A defect pair of a Ge-on-Al substitution and a N vacancy defect in AlN (aluminum nitride) (spin-polarized, total moment 0 μB at charge state +2 and 1 μB at charge state +1) was studied in DD-r²SCAN, where its mass-weighted displacement ΔQ between the charge states (+2/+1) equals 2.87 amu^½ Å and its largest displacement of an atom between the charge states (+2/+1) equals 0.39 Å.